At the DFT-PBEsol level, Au3SnBiSb in Cmcm (remark: doubtful: the cell and its end members may not have kept one structure) shows a mixing energy relative to Au3SnSb2 and Au3SnBi2 in the I4/mmm structure of 5.548 meV atom⁻¹.